Q: What does HSE06@PBE give for CSi3O8 (Fmm2)?
A: The calculated electronic band gap is 7.2 eV.